Compound	Space group	Theory	Result
HgBiCsSe₃	Cmcm	r2SCAN+rVV10	bulk modulus 24 GPa
Sr3In2UO9	P21/c	r²SCAN	ρ_calc 6.71 g/cm3; decomposition energy (negative if stable) 18 meV atom⁻¹; cohesive energy per atom 5.59 eV atom⁻¹
Zr₂ScSb	I4̄	r2SCAN+rVV10	bulk modulus 96 GPa
Fe2P-type Pt₂Ge (112̄1)	P6̄2m	the study of adsorption in BEEF-vdW (on RPBE's structures)	Bayesian error estimate for the CO adsorption energy (BEEF-vdW) 0.19 eV